Computed values

1. Al/Ru-terminated RuAl(110) with one Al atom 4.2 Å below the surface replaced by As: r2SCAN+rVV10 on rescaled rev-vdW-DF2 geometries (remark: the same calculation in rev-vdW-DF2 missed its lab check on pure metals; the slab may have a lower magnetic state) substitution energy of As for Al (As referenced to gas-phase AsH$_3$ minus 3/2 H$_2$, Al to solid Al) -0.06 eV
2. one magnesium atom incorporated on the nickel sublattice of NiAl at 2.1 Å below the Al/Ni-terminated (110) face: RPBE on rescaled rev-vdW-DF2 geometries (remark: the same calculation in rev-vdW-DF2 missed its lab check on pure metals) E$_{sub}$ (Mg from Mg(s), Ni to FM Ni(s)) 1.76 eV, energy of segregation from the corresponding site 4.2 Å deep to this site (negative if favorable) -0.26 eV
3. Pt_Si defect in the first atomic layer of Si-terminated t-MoSi$_2$(112): BEEF-vdW on rescaled rev-vdW-DF2 geometries (remark: the same calculation in rev-vdW-DF2 missed its lab check on pure metals) substitution energy of Pt for Si relative to bulk Pt and bulk Si 0.34 eV, energy of segregation from the corresponding site 4.4 Å deep to this site (negative if favorable) -1.92 eV
4. single Mo dopant replacing a host atom 3.9 Å under the Pd(100) surface: RPBE on rescaled rev-vdW-DF2 geometries (remark: the same calculation in rev-vdW-DF2 missed its lab check on pure metals) substitution energy of Mo for Pd relative to bulk Mo and bulk Pd -1.16 eV
5. Zr substituting for one Co atom at a depth of 0.7 Å in Si-terminated CoSi$_2$(111): RPBE on rescaled rev-vdW-DF2 geometries (remark: the same calculation in rev-vdW-DF2 missed its lab check on pure metals; the thin clean slab is slightly more stable with its upper planes slid) E$_{sub}$ (Zr from Zr(s), Co to FM Co(s)) 0.71 eV
6. one S atom replacing one Si atom 3.2 Å under the Si-terminated (110) face of Mo$_3$Si: r2SCAN+rVV10 on rescaled rev-vdW-DF2 geometries (remark: the same calculation in rev-vdW-DF2 missed its lab check on pure metals) S-for-Si substitutional energy with μ(S) = E(H$_2$S, gas) − E(H$_2$, gas) and μ(Si) = E(solid Si) per atom 2.45 eV
7. rhenium in place of an tantalum atom in amorphous Ta$_{36}$Si$_{14}$N$_{50}$, mean over sites: PBEsol on r2SCAN geometries (remark: not checked against measurements; a learned potential made the glass; only 1 site gave a value) E$_{sub}$ with μ_Re and μ_Ta set to the bulk elements 1.23 eV
8. one S atom replacing one Al atom 5.4 Å under the Al-terminated (110) face of Al$_3$Ti: r2SCAN+rVV10 on rescaled rev-vdW-DF2 geometries (remark: the same calculation in rev-vdW-DF2 missed its lab check on pure metals; not fully relaxed) S-for-Al substitutional energy with μ(S) = E(H$_2$S, gas) − E(H$_2$, gas) and μ(Al) = E(solid Al) per atom 0.31 eV
9. B substituting for one Zr atom at a depth of 1.1 Å in Si-terminated ZrSi$_2$(021), axes c < a < b, B relaxes off the site: rev-vdW-DF2 (remark: this method missed its lab check on pure metals; metastable, as a structure with a displaced host atom lies over 1 eV lower) substitution energy of B for Zr (B referenced to gas-phase BH$_3$ minus 3/2 H$_2$, Zr to solid Zr) 3.43 eV
10. O in place of one Si atom 4.6 Å below the Si-terminated NiSi2(111) surface, O relaxes off the site: rev-vdW-DF2 (remark: this method missed its lab check on pure metals) O-for-Si substitutional energy with μ(O) = E(H$_2$O, gas) − E(H$_2$, gas) and μ(Si) = E(solid Si) per atom 1.54 eV
11. one iodine atom incorporated on the iridium sublattice of IrAl at 4.4 Å below the Al/Ir-terminated (110) face: r2SCAN+rVV10 on rescaled rev-vdW-DF2 geometries (remark: the same calculation in rev-vdW-DF2 missed its lab check on pure metals) E$_{sub}$ (I from HI(g) − ½H$_2$(g), Ir to Ir(s)) 7.74 eV
12. C in place of one Rh atom 2.2 Å below the stepped Rh(211) surface, C relaxes off the site: rev-vdW-DF2 (remark: this method missed its lab check on pure metals; metastable, as a structure with a displaced host atom lies lower) formation energy of substitutional C at the Rh site with respect to CH$_4$(g) − 2 H$_2$(g) and Rh(s) 2.25 eV, energy of segregation from the corresponding site 4.5 Å deep to this site (negative if favorable) -1.26 eV
13. single F dopant replacing a host atom 3.1 Å under the W(100) surface, F relaxes off the site: BEEF-vdW on rescaled rev-vdW-DF2 geometries (remark: the same calculation in rev-vdW-DF2 missed its lab check on pure metals) E$_{sub}$ (F from HF(g) − ½H$_2$(g), W to W(s)) 4.69 eV, energy of segregation from the corresponding site 4.6 Å deep to this site (negative if favorable) -0.52 eV
14. Si in place of one Nb atom 0.7 Å below the Si-terminated NbSi2(10-12) surface: r2SCAN+rVV10 on rescaled rev-vdW-DF2 geometries (remark: the same calculation in rev-vdW-DF2 missed its lab check on pure metals; metastable, as a structure with a displaced host atom lies lower) substitution energy of Si for Nb relative to bulk Si and bulk Nb 2.73 eV, energy of segregation from the corresponding site 4.1 Å deep to this site (negative if favorable) -1.71 eV
15. substitutional carbon impurity on a host site 0.7 Å below the stepped (321) face of molybdenum, C relaxes off the site: r2SCAN+rVV10 on rescaled rev-vdW-DF2 geometries (remark: the same calculation in rev-vdW-DF2 missed its lab check on pure metals; metastable, as a structure with a displaced host atom lies lower) formation energy of substitutional C at the Mo site with respect to CH$_4$(g) − 2 H$_2$(g) and Mo(s) 2.44 eV, energy of segregation from the corresponding site 4.0 Å deep to this site (negative if favorable) -1.71 eV
16. Ni substituting for one Ta atom at a depth of 1.3 Å in Al-terminated Al$_3$Ta(110): r2SCAN+rVV10 on rescaled rev-vdW-DF2 geometries (remark: the same calculation in rev-vdW-DF2 missed its lab check on pure metals) ΔE$_{subst}$ with ferromagnetic Ni(s) as source and Ta(s) as sink 1.32 eV, energy of segregation from the corresponding site 4.0 Å deep to this site (negative if favorable) 0.14 eV
17. substitutional silicon impurity on a host site 0.7 Å below the stepped (211) face of iridium: rev-vdW-DF2 (remark: this method missed its lab check on pure metals) substitution energy of Si for Ir relative to bulk Si and bulk Ir -1.41 eV, energy of segregation from the corresponding site 4.6 Å deep to this site (negative if favorable) -1.23 eV
18. Zn in place of one Al atom in the top plane of the Al/Rh-terminated RhAl(110) surface: BEEF-vdW on rescaled rev-vdW-DF2 geometries (remark: the same calculation in rev-vdW-DF2 missed its lab check on pure metals) substitution energy of Zn for Al relative to bulk Zn and bulk Al 0.78 eV, energy of segregation from the corresponding site 4.3 Å deep to this site (negative if favorable) -0.29 eV
19. Ag in place of one Al atom in the top plane of the Al/Sc-terminated Al3Sc(111) surface: BEEF-vdW on rescaled rev-vdW-DF2 geometries (remark: the same calculation in rev-vdW-DF2 missed its lab check on pure metals) substitution energy of Ag for Al relative to bulk Ag and bulk Al 0.45 eV, energy of segregation from the corresponding site 4.9 Å deep to this site (negative if favorable) 0.00 eV
20. Ti on Mo's site in amorphous MoN, mean over sites: r²SCAN (remark: not checked against measurements; a learned potential made the glass) E$_{sub}$ with μ_Ti and μ_Mo set to the bulk elements -2.26 eV
21. one copper atom incorporated substitutionally on the tantalum sublattice 3.3 Å beneath the epsilon-TaN(10$\bar{1}$1) surface terminated by nitrogen: r2SCAN+rVV10 on rescaled rev-vdW-DF2 geometries (remark: the same calculation in rev-vdW-DF2 missed its lab check on pure metals) substitution energy of Cu for Ta relative to bulk Cu and bulk Ta 3.93 eV
22. S in place of one Rh atom 3.3 Å below the Si-terminated MnP-type RhSi(011) surface, axes b < a < c: RPBE on rescaled rev-vdW-DF2 geometries (remark: the same calculation in rev-vdW-DF2 missed its lab check on pure metals) S-for-Rh substitutional energy with μ(S) = E(H$_2$S, gas) − E(H$_2$, gas) and μ(Rh) = E(solid Rh) per atom 3.19 eV
23. Al-terminated (001) surface of θ-CuAl$_2$ with one first-layer Al atom replaced by Ga: BEEF-vdW on rescaled rev-vdW-DF2 geometries (remark: the same calculation in rev-vdW-DF2 missed its lab check on pure metals; run without spin, though it may be magnetic) substitution energy of Ga for Al (Ga referenced to gas-phase GaH$_3$ minus 3/2 H$_2$, Al to solid Al) -1.56 eV, energy of segregation from the corresponding site 4.7 Å deep to this site (negative if favorable) -0.41 eV
24. one fluorine atom incorporated on the silicon sublattice of CoSi at 0.6 Å below the Co/Si-terminated (100) face, F relaxes off the site: RPBE on rescaled rev-vdW-DF2 geometries (remark: the same calculation in rev-vdW-DF2 missed its lab check on pure metals; the clean slab may be magnetic; metastable, as the impurity lies lower away from the site) E$_{sub}$ (F from HF(g) − ½H$_2$(g), Si to Si(s)) 2.09 eV
25. one N atom in Ru(0001) (substitutional site, top surface layer), N relaxes off the site: BEEF-vdW on rescaled rev-vdW-DF2 geometries (remark: the same calculation in rev-vdW-DF2 missed its lab check on pure metals; metastable, as the impurity lies lower away from the site) substitution energy of N for Ru (N referenced to gas-phase NH$_3$ minus 3/2 H$_2$, Ru to solid Ru) 1.68 eV, energy of segregation from the corresponding site 4.2 Å deep to this site (negative if favorable) -2.52 eV
26. Ag-substituted C54-TiSi$_2$(111) (Si-terminated, one Si → Ag, site depth 3.1 Å), axes a < b < c: r2SCAN+rVV10 on rescaled rev-vdW-DF2 geometries (remark: the same calculation in rev-vdW-DF2 missed its lab check on pure metals; the clean surface is partly reconstructed) substitution energy of Ag for Si relative to bulk Ag and bulk Si 1.80 eV, energy of segregation from the corresponding site 4.4 Å deep to this site (negative if favorable) -0.24 eV
27. one Br atom replacing one Sc atom 2.6 Å under the Sc-terminated (010) face of ScSi, axes c < a < b, Br relaxes off the site: BEEF-vdW on rescaled rev-vdW-DF2 geometries (remark: the same calculation in rev-vdW-DF2 missed its lab check on pure metals; run without spin, though it may be magnetic) E$_{sub}$ (Br from HBr(g) − ½H$_2$(g), Sc to Sc(s)) 3.90 eV
28. S in place of one Ni atom in the top plane of the ferromagnetic Ni(111) surface: RPBE on rescaled rev-vdW-DF2 geometries (remark: the same calculation in rev-vdW-DF2 missed its lab check on pure metals) substitution energy E$_{sub}$ with μ_S = E(H$_2$S) − E(H$_2$) in the gas phase and μ_Ni from FM bulk Ni -0.50 eV, energy of segregation from the corresponding site 4.0 Å deep to this site (negative if favorable) -1.45 eV
29. single F dopant replacing a host atom 1.8 Å under the Cu(100) surface: RPBE on rescaled rev-vdW-DF2 geometries (remark: the same calculation in rev-vdW-DF2 missed its lab check on pure metals; metastable, as the impurity lies over 1 eV lower away from the site) E$_{sub}$ (F from HF(g) − ½H$_2$(g), Cu to Cu(s)) 2.09 eV, energy of segregation from the corresponding site 5.4 Å deep to this site (negative if favorable) -0.01 eV
30. Al on Ti's site in amorphous Ti38B25N37, mean over sites: PBEsol on r2SCAN geometries (remark: not checked against measurements; a learned potential made the glass) E$_{sub}$ with μ_Al and μ_Ti set to the bulk elements 1.71 eV
31. Ti in place of one Si atom 4.5 Å below the Si-terminated IrSi(011) surface, axes b < a < c: RPBE on rescaled rev-vdW-DF2 geometries (remark: the same calculation in rev-vdW-DF2 missed its lab check on pure metals; a whole plane shifted sideways, so it may depend on the slab's size) substitution energy of Ti for Si relative to bulk Ti and bulk Si 0.28 eV
32. tin in place of an tantalum atom in amorphous TaN, mean over sites: RPBE on r2SCAN geometries (remark: not checked against measurements; a learned potential made the glass) E$_{sub}$ with μ_Sn and μ_Ta set to the bulk elements 3.34 eV